Simulation summary

Q: What does rev-vdW-DF2 give for SiH2Me2 adsorbed on bare Cu(111) (1.14 intact molecules per nm²) (remark: the same calculation in r2SCAN+rVV10 missed its lab check)?
A: The adsorption energy (negative if bound) is -0.46 eV.

Q: What does r2SCAN+rVV10//rev-vdW-DF2 give for atomic zinc adsorbed on ruthenium (0001) (remark: the same calculation in rev-vdW-DF2 missed its lab check)?
A: The adsorption energy E_ads (negative = bound) is -2.07 eV and the ΔE_form vs. Zn(s) is -0.40 eV.

Q: What does r2SCAN+rVV10 give for AlMe3 adsorbed on amorphous SiO2 with 2.1 OSiMe3 and 2.1 OH per nm² (0.69 intact molecules per nm²) (remark: not checked against measurements; distant slab atoms move, so it may depend on the cell's size; one small patch, and a learned potential made the glass; counts from the monomer, though the vapour can be largely dimers; the surface is metastable, as it has a lower form)?
A: The adsorption energy (negative if bound) is -1.13 eV.

Q: What does rev-vdW-DF2//r2SCAN+rVV10 give for SiH2Cl2 adsorbed on bare bixbyite In2O3(111) (coverage 0.56 per nm², intact) (remark: not checked against measurements; at best metastable, as a reacted form is lower in r2SCAN+rVV10)?
A: The adsorption energy (negative if bound) is -0.69 eV.

Q: What does r2SCAN+rVV10 give for TiBr4 on an otherwise clean Rh(111) surface (1.01 intact molecules per nm²) (remark: this method missed its lab check; partly dissociated, with a bond stretched by over 18%)?
A: The adsorption energy (negative if bound) is -3.88 eV.

Q: What does rev-vdW-DF2//r2SCAN+rVV10 give for Co(CO)3(NO) on am-Al2O3 with a surface OH concentration of 7.2×10¹⁴ cm⁻² (0.90 intact molecules per nm²) (remark: not checked against measurements; one small patch, and a learned potential made the glass; the surface is metastable, as it has a lower form)?
A: The adsorption energy (negative if bound) is -0.52 eV.

Q: What does HSE06-D3//r2SCAN+rVV10 give for ZnEt2 adsorbed on bare monoclinic HfO2(-111) (0.76 intact molecules per nm²) (remark: not checked against measurements)?
A: The adsorption energy (negative if bound) is -1.67 eV.

Q: What does RPBE//rev-vdW-DF2 give for MoO2/t-MoSi2(112) (Si-terminated) (remark: the same calculation in rev-vdW-DF2 missed its lab check)?
A: The adsorption energy E_ads (negative = bound) is -5.01 eV and the formation energy relative to Mo(s), H2O(g) and H2(g) is -1.42 eV.

Q: What does ωB97M-V//r2SCAN+rVV10 give for atomic N adsorbed on β-Si3N4(0001) with 6.0 F and 6.0 NH per nm² (coverage 0.67 per nm²) (remark: not checked against measurements; a bond of the surface opens)?
A: The adsorption energy (negative if bound) is -1.23 eV and the adsorption energy relative to ½ N2 is 3.78 eV.

Task: estimate the RPBE//rev-vdW-DF2 result for Cu(hfac)(vtms) adsorbed on Al-terminated θ-CuAl2(001) precovered with 5.5 CH3 per nm² (1.83 nm² cell, hfac: hexafluoroacetylacetonate, vtms: vinyltrimethylsilane, SiC5H12) (remark: the same calculation in rev-vdW-DF2 missed its lab check on clean surfaces; the surface itself rearranges; the layer rearranges into a higher form than its reference, and a lower one may exist; it may split as it lands).
Answer: adsorption energy E_ads (negative = bound) 1.43 eV and change in adsorption energy relative to the clean surface (positive = weaker binding) 2.67 eV

Q: What does RPBE//rev-vdW-DF2 give for SiCl3OC(CH3)(CHC(CH3)(O)) adsorbed on Si-terminated MnP-type RhSi(011) (axes b < a < c) (remark: the same calculation in rev-vdW-DF2 missed its lab check; a lower, chelated state may have been missed)?
A: The adsorption energy E_ads (negative = bound) is -0.37 eV and the ΔEf (references: CH4(g), H2O(g), SiH4(g), HCl(g), H2(g)) is 3.68 eV.

Q: What does rev-vdW-DF2//r2SCAN+rVV10 give for MoCl5 adsorbed on Si0.5Ge0.5(100)-(2×1), with one H on each dimer atom (coverage 0.82 per nm², intact) (remark: not checked against measurements; one random arrangement of the alloy; a bond of the surface opens)?
A: The adsorption energy (negative if bound) is -0.79 eV.

Q: What does HSE06-D3//r2SCAN+rVV10 give for AlMe3 adsorbed on bare α-MoO3(010) (coverage 0.77 per nm², intact) (remark: not checked against measurements; the gap nearly closes, so it's sensitive to the cell and method; counts from the monomer, though the vapour can be largely dimers; at best metastable, as a reacted form is lower in r2SCAN+rVV10)?
A: The adsorption energy (negative if bound) is -0.68 eV.

Task: estimate the optB88-vdW//rev-vdW-DF2 result for AlH2Br/Al3Ti(110) (Al-terminated) (remark: the same calculation in rev-vdW-DF2 missed its lab check).
Answer: adsorption energy E_ads (negative = bound) -1.90 eV and formation energy relative to Al(s), HBr(g) and H2(g) -2.28 eV

Q: What does r2SCAN+rVV10 give for MoF6 adsorbed on a clean amorphous InGaZnO4 surface (0.86 intact molecules per nm²) (remark: not checked against measurements; partly dissociated, with a bond stretched by over 18%; one small patch, and a learned potential made the glass; a bond of the surface opens)?
A: The adsorption energy (negative if bound) is -2.74 eV.

Q: What does r2SCAN+rVV10//rev-vdW-DF2 give for Ti(CH3)Cl3* on Si-terminated C54-TiSi2(111) (remark: the same calculation in rev-vdW-DF2 missed its lab check; some starts fell apart, so it may be short-lived)?
A: The adsorption energy E_ads (negative = bound) is -1.08 eV and the formation energy ΔEf with respect to solid titanium and gaseous CH4, HCl and H2 is -4.24 eV.